Computed values

r²SCAN predicts that BaAu₅ [No. 191] has a density of 13.94 g/cm³, an energy above competing phases of -38 meV/atom, a cohesive energy of 3.65 eV/atom and a states at Fermi level of 0.48 per eV per atom.